Computed values

Q: What does PBEsol on r²SCAN geometries give for Ga impurity in Nb2N (diniobium nitride) (No. 162) (rich limits from the elemental reference phases or the onset of spontaneous vacancy formation, neglecting secondary compound phases) (remark: not checked against measurements)?
A: The Q_int (equilibrium, Nb-rich, from the most stable site) is 3.84 eV and the Q_int (equilibrium, N-rich, from the most stable site) is 5.44 eV.